According to GFN1-xTB (tight binding), B$_5$P$_3$As$_2$ [R3m, rhombohedral] (+3% (0001) biaxial strain, out-of-plane dimension fixed) has a hole effective mass m$_h$* harmonically averaged over directions of 0.235 m_0, an elastic strain energy of 27.51 meV atom⁻¹ and a mean in-plane normal stress in the tension-positive convention of 10.99 GPa.
At the GGA-PBEsol level, a two-dimensional crystal of Hf$_3$S$_5$Se (biaxial in-plane strain ε = +0.75%) shows a hole effective mass m$_h$* harmonically averaged over directions of 0.234 m_0, an elastic strain energy of 1.131 meV atom⁻¹ and an average in-plane stress (tensile positive) of 0.707 N/m.
According to GGA-PBEsol, ordered Ba$_{0.5}$Sr$_{0.5}$TiO$_3$ [Cm, monoclinic] (ε$_{biax}$ = +0.8% in the (010) plane) (remark: doubtful) has a hole effective mass m$_h$* harmonically averaged over directions of 1.270 m_0.
At the GGA-PBEsol level, Ga5P2As2Sb [I-4m2] (+1.2% biaxial strain in the (001) plane) shows a hole effective mass m$_h$* harmonically averaged over directions of 0.094 m_0, an elastic strain energy of 2.128 meV atom⁻¹ and a mean in-plane normal stress in the tension-positive convention of 1.330 GPa.
At the r²SCAN level, YBiGaN3 (yttrium bismuth gallium nitride) [P3m1] shows a hole effective mass m$_h$* harmonically averaged over directions of 0.333 m_0.
According to GGA-PBE, Mg2Zn2TeSe3 [Fmm2] has a hole effective mass m$_h$* harmonically averaged over directions of 0.359 m_0.
According to GGA-PBE, LuTaO$_4$ [P2/c, monoclinic] (remark: doubtful) has a hole effective mass m$_h$* harmonically averaged over directions of 2.124 m_0.
According to GGA-PBEsol, ordered Ge$_{0.25}$Si$_{0.75}$ [Cm, monoclinic] has a hole effective mass m$_h$* harmonically averaged over directions of 0.184 m_0.
According to LDA, CsRbZrCl$_6$ [F-43m, cubic] (remark: doubtful) has a hole effective mass m$_h$* harmonically averaged over directions of 1.380 m_0.
At the LDA level, Ge2SbAlS5 [P3m1] (remark: doubtful: the gap is so narrow that the bands may be inverted) shows a hole effective mass m$_h$* harmonically averaged over directions of 0.609 m_0.
According to GGA-PBEsol, Sc5In2N7 [C2/m] (remark: doubtful) has a hole effective mass m$_h$* harmonically averaged over directions of 0.628 m_0.
At the GGA-PBEsol level, Y$_2$Mn$_2$O$_7$ [Fd-3m, cubic] ([001] axis strained by -2.25%, remaining dimensions unchanged) (remark: doubtful) shows a hole effective mass m$_h$* harmonically averaged over directions of 1.926 m_0.
At the GGA-PBE level, SnGe2SiO8 [Cmmm] shows a hole effective mass m$_h$* harmonically averaged over directions of 1.456 m_0.
At the r²SCAN level, GeSi3O8 [C2] (-2.4% biaxial strain in the (001) plane) shows a hole effective mass m$_h$* harmonically averaged over directions of 2.406 m_0.
At the AM05 level, wurtzite BeO [P6$_3$mc, hexagonal] shows a hole effective mass m$_h$* harmonically averaged over directions of 1.036 m_0.
According to GGA-PBEsol, BaSnGe$_3$O$_9$ [P-6c2, hexagonal] (under 4 GPa pressure) has a hole effective mass m$_h$* harmonically averaged over directions of 4.044 m_0.
At the RPBE level, alpha-GaPO$_4$ (ε$_{biax}$ = +2% in the (0001) plane) (remark: doubtful) shows a hole effective mass m$_h$* harmonically averaged over directions of 5.023 m_0.
According to mBJ, Hf$_3$SnO$_8$ [P2/m, monoclinic] (under 3 GPa pressure) has a hole effective mass m$_h$* harmonically averaged over directions of 2.093 m_0.
According to PBE+D3(BJ), Mg$_2$ZnO$_3$ [P-3m1, trigonal] has a hole effective mass m$_h$* harmonically averaged over directions of 1.108 m_0.
At the r²SCAN level, ordered Zr$_{0.25}$Ti$_{0.75}$O$_2$ [Immm, orthorhombic] (ε$_{biax}$ = +2% in the (001) plane) shows a hole effective mass m$_h$* harmonically averaged over directions of 2.109 m_0, an elastic strain energy of 15.87 meV atom⁻¹ and a mean in-plane normal stress in the tension-positive convention of 11.43 GPa.
At the GGA-PBE level, ScAlO$_3$ [R-3, rhombohedral] (R3 ordering, 64% unlike pairs) (remark: doubtful) shows a hole effective mass m$_h$* harmonically averaged over directions of 1.206 m_0.
According to LDA, B3N2P [Cm] (-2.4% uniaxial strain along [010]) (remark: doubtful) has a hole effective mass m$_h$* harmonically averaged over directions of 0.370 m_0.
According to rev-vdW-DF2, ordered SnS$_{0.25}$Se$_{0.5}$Te$_{0.25}$ [Pm, monoclinic] has a hole effective mass m$_h$* harmonically averaged over directions of 0.497 m_0.
At the LDA level, rhombohedral BaTiO3 [R3m] (+2.4% biaxial strain in the (0001) plane) shows a hole effective mass m$_h$* harmonically averaged over directions of 1.268 m_0, an elastic strain energy of 14.43 meV atom⁻¹ and a mean in-plane normal stress in the tension-positive convention of 7.698 GPa.